Ag2AuSb (P4/mmm) was studied in DFT (r2SCAN), where its electron occupation of the 5p subshell per antimony atom equals 3.7 and its normalized first moment of the occupied Sb 5p projected density of states about EF equals -3.74 eV.

Within DFT (r2SCAN), Ag1 La5 (P4/mmm, No. 123) is found to have a d ln M/d ln V of 1.25 and a hydrostatic bulk modulus of 29.8 GPa.